Computed values

r²SCAN run on Hf2Ni5Cu2 (C2/m, monoclinic) finished: DOS(E_F) = 0.55 per eV per atom
r²SCAN run on YScMg2 (P4/mmm, tetragonal) finished: DOS(E_F) = 0.99 per eV per atom
r²SCAN run on IrPtGe6S2 (P-1, triclinic) finished: DOS(E_F) = 0.31 per eV per atom
r²SCAN run on Ba2MgAg6Ga (R-3m, rhombohedral) finished: DOS(E_F) = 0.48 per eV per atom
r²SCAN run on Sr2AgGeSi2 (Fmmm, orthorhombic) finished: DOS(E_F) = 0.12 per eV per atom
r²SCAN run on Ti6MoRh5 (Cmmm, orthorhombic) finished: DOS(E_F) = 0.90 per eV per atom
r²SCAN run on MgZn2Ga2 (I4/mmm, tetragonal) finished: DOS(E_F) = 0.23 per eV per atom
r²SCAN run on La2Mn2Ge2N (C2/m, monoclinic) finished: DOS(E_F) = 0.23 per eV per atom
r²SCAN run on Ta5W (Cmmm) finished: DOS(E_F) = 1.07 per eV per atom
r²SCAN+rVV10 run on Sr4Bi2N (I4/mmm) finished: DOS(E_F) = 0.49 per eV per atom
r²SCAN run on La6RhIr (P-31c, trigonal) finished: DOS(E_F) = 1.19 per eV per atom
r²SCAN run on RhPt3Zn (Cmcm) finished: DOS(E_F) = 0.84 per eV per atom
r²SCAN run on Co4Ir (Imma, orthorhombic) finished: DOS(E_F) = 0.67 per eV per atom
r²SCAN run on Sr3Pt3Cu (C2/m, monoclinic) finished: DOS(E_F) = 0.27 per eV per atom
r²SCAN run on Mg14ZnAl (P4/mmm, tetragonal) finished: DOS(E_F) = 0.36 per eV per atom
r²SCAN run on CsMn2P2 (I4/mmm, tetragonal) finished: DOS(E_F) = 0.76 per eV per atom